Simulation summary

Task: estimate the ωB97M-V/SMD//B3LYP-D4 result for the aqueous cleavage of the Si-C bond of Si(OH)3-CH3 (a cluster model of a low-k organosilicate) by F⁻ (3 further explicit waters, etchant at 1 mol/L, associative path) (remark: this method missed its lab check; the change with temperature is unreliable).
Answer: free energy of activation ΔG_act (80 °C, max. rise from reactants or any prior minimum) 169.1 kJ/mol and log10 of the Eyring rate constant per bond (s⁻¹) at 80 °C and 1 M etchant -12.1

Q: What does r2SCAN give for a near-interface N vacancy in SiO2/Si3N4 (d = 6.2 Å into a-Si3N4 from interface 2, 3 Si nearest neighbors, E_F − E_V(a-Si3N4) = 0, N2-molecule chemical potential) (remark: one site in one model; a nearby site is lower; a lower state of another sort isn't counted; not checked against measurements)?
A: The defect formation energy in charge state +1 is 2.95 eV.

Task: estimate the r2SCAN result for a Ga atom (with a share of the trapped electrons; neighbours O at 1.88, 1.89 and 1.90 Å; nearest metal Ga at 2.57 Å; 1.6 Å from the defect) at an O vacancy (charge 0; the missing O was bonded to 2 Ga and 2 Zn; nearest metals Ga at 1.5 Å, Ga at 1.6 Å, Zn at 2.5 Å, Zn at 3.3 Å and Zn at 3.6 Å) in low-density a-InGaZnO4 model with ρ = 5.24 g·cm⁻³ (remark: a learned potential made the glass).
Answer: excess s-electron population in the atomic sphere over that of the same atom in the absence of the defect 0.07

Q: What does PBEsol give for Rh_2 supported on the 0.5 ML (2×1) phase of O chemisorbed in the threefold hollows of W(110) (putative ground state, reactive adsorption included) (remark: the same calculation in r2SCAN+rVV10 missed its lab check; it reacts with the surface, and a lower structure may well be missing)?
A: The energy gain per atom on clustering of isolated adatoms (positive if clustering is favorable) is 0.01 eV, the E_form per atom (vs. bulk metal) is 0.75 eV and the E_b = (E_slab + n E_atom − E_cluster/slab)/n is 5.93 eV.

Task: estimate the r2SCAN+rVV10 result for polar o-phase (Pca21) Hf0.5Zr0.5O2(001) with RhAl(110) top and bottom contacts shorted together (8 cation planes thick, ordered alloy, CsCl-type RhAl strained to fit the film, abrupt single-domain model, polarization counted from cubic fluorite, at the interface that the polarization points away from) (remark: not checked against measurements).
Answer: interfacial Hf–Al contact density (Hf in the film, Al in the electrode) 3.8 per nm², min. contact length (film Hf to electrode Al) 2.89 Å, average contact length d_avg from hafnium in the film to aluminum in the electrode 3.16 Å, interfacial Zr–Al contact density (Zr in the film, Al in the electrode) 3.8 per nm², min. contact length (film Zr to electrode Al) 2.99 Å and average contact length d_avg from zirconium in the film to aluminum in the electrode 3.19 Å

Task: estimate the PBE0-D3(BJ) on r2SCAN+rVV10 geometries result for the reaction Si-N + NH3 → Si-NH2 + H-N of one molecule with one Si-N bond in amorphous Si4O5N2 (at one 1.71 Å bond picked as typical, with the attacked Si bonded to 4 N, and the leaving N to 3 Si at angles of 113° and 129° to the bond) (remark: a learned potential made the glass).
Answer: theoretical supercell bandgap at the Γ point prior to insertion of the molecule 6.07 eV and theoretical reactant-state energy gap of the cell at the Gamma point (molecule alongside) 5.87 eV

Q: What does ωB97X-D3(BJ) give for gaseous ZrF4 (name: zirconium tetrafluoride)?
A: The Hirshfeld charge q(Zr) is 1.06 e and the net charge on each F atom from Hirshfeld population analysis is -0.27 e.

Task: estimate the ωB97M-V//r2SCAN+rVV10 result for the reaction Al(NMe2)2* + F* + Ga(NMe2)3(g) → Al(NMe2)3* + GaF(NMe2)2(g) at a top Al atom (originally bonded to 3 F and 3 O) on fluorinated α-Al2O3(0001), θ(F) = 10.2 nm⁻² (surface: rebuilt, cell area: 1.37 nm²) (remark: not checked against measurements; a state may be metastable; the starting site has a lower form; the surface has many rebuilt forms, and lower ones may exist).
Answer: reaction energy of the ligand uptake step 0.55 eV